DFT results

Calculations on BiRbKCsF6 (R3, rhombohedral) with r2SCAN (remark: doubtful: the cell and its end members may not have kept one structure) yield a mixing energy relative to CsRb2BiF6 and CsK2BiF6 in the R3 structure of -8.779 meV per atom.